Calculations on MgCrF6 (R-3) with the RPA on a reaction (on r²SCAN's orbitals) yield a V_avg (RPA, vs. Li, lower cutoff 1.5 V) of 3.24 V. With r²SCAN+rVV10, we obtain for the ordered Cd0.8Zn0.2Te (210) surface (I-4, #82) a VBM depth below vacuum of 5.49 eV. Calculations on CaNiAs2 (P2_1/m, #11) with r2SCAN yield a net magnetization of 0.00 μB/atom. With r2SCAN, we obtain for the LaZrTa3O11 (21-30) surface (P6_322, #182) a specific surface energy of 1.24 J/m^2. Calculations on Li2Ta4O11 (R-3c) with HSE06 yield a theoretical smallest valence-to-conduction band separation at the same k-point of 5.18 eV. With r²SCAN+rVV10, we obtain for the β-Sr2GeN2 (100) surface a specific surface energy of 0.63 J/m^2. With r2SCAN, we obtain for the (105) surface of ThRu2Si2 (I4/mmm) a specific surface energy of 1.88 J/m^2. Calculations on MgGeTeO6 (P-31c, #163) with AFQMC on cohesion (with the RPA's size correction) yield an auxiliary-field QMC cohesive energy E_coh of 4.538 eV per atom and a relative correlation contribution to the cohesive energy of 49 %. With r2SCAN, we obtain for Ti3SbN (Imma, #74) a mass per unit volume of 6.33 g/cm³, a formation energy with respect to competing phases of 65 meV per atom, a cohesive energy E_c of 5.34 eV per atom and a N(E_F) of 0.47 per eV per atom. Calculations on Cr5(PO4)4 (P-1, #2) with HSE06 yield a theoretical smallest valence-to-conduction band separation at the same k-point of 2.89 eV, a mass per unit volume of 3.53 g/cm³ and a formation energy with respect to competing phases of 22 meV per atom. With diffusion Monte Carlo on cohesion (with LDA's fixed nodes, against r²SCAN), we obtain for K3AlSb2 (Ibam, #72) a DMC correction to E_coh of 0.03 eV per atom. With HSE06, we obtain for Ti2V4O9 (P-3c1, #165) an atomic volume of 10.2 Å3/atom. Calculations on Zr2Se3S3 (Pm) with diffusion Monte Carlo on cohesion (with LDA's fixed nodes, against r²SCAN+rVV10) yield a DMC correction to E_coh of -0.06 eV per atom. Calculations on Bi2MgO6 (magnesium bismuthate) (P4_2/mnm, #136) with r2SCAN yield an atomic volume of 12.7 Å3/atom. With r2SCAN, we obtain for Sr4GeBr4 (C2/m, #12) an atomic volume of 36.8 Å3/atom. With r2SCAN, we obtain for paramontroseite vanadium dioxide a max. atomic moment of 0.85 Bohr magnetons, a saturation magnetisation μ_0M_s of 0.37 T, a magnitude of the spin polarization at the Fermi level of 100 % and an energy gain of the FM state over the most stable alternative spin configuration of 14 meV per magnetic atom. With r²SCAN+rVV10, we obtain for the Sn3Se4 (201) surface (Cmmm, #65) a specific surface energy of 0.34 J/m^2. With r2SCAN, we obtain for La4Ni3Pb4 (R3, #146) a formation energy per atom of -0.39 eV per atom. Calculations on BaCaGe (Pnma) with r2SCAN yield a mass per unit volume of 4.16 g/cm³, a formation energy with respect to competing phases of -36 meV per atom and a cohesive energy E_c of 3.39 eV per atom. Calculations on Li4Ca2MgSi2N6 (C2/m, #12) with r2SCAN yield a net magnetization of 0.00 μB/atom. Calculations on LaScGe (I4/mmm, #139) (non-spin-polarized) with r2SCAN yield an atomic volume of 25.9 Å3/atom. With r2SCAN, we obtain for dolomite-type BaTi(BO3)2 (R-3) a mass per unit volume of 4.18 g/cm³, a formation energy with respect to competing phases of -8 meV per atom and a cohesive energy E_c of 6.67 eV per atom. With r2SCAN, we obtain for HfNb2C3 (P-3m1) a modulus of rigidity (G) of 211.7 GPa and a modulus of elasticity in tension of 511 GPa. With r2SCAN, we obtain for Sc5ZrCu4 (P4/mmm, #123) a mass per unit volume of 5.17 g/cm³, a formation energy with respect to competing phases of 20 meV per atom, a cohesive energy E_c of 4.35 eV per atom and a N(E_F) of 0.74 per eV per atom.